LDA predicts that YAu2 (001) (I4/mmm) (13.4 Å thin film) has a WF of 5.0 eV. HSE12s predicts that Nb5Cr (010) (Cmmm) (6.7 Å thin film) (remark: doubtful: the k-mesh, or the interpolation on it, may be too coarse) has a WF of 4.6 eV.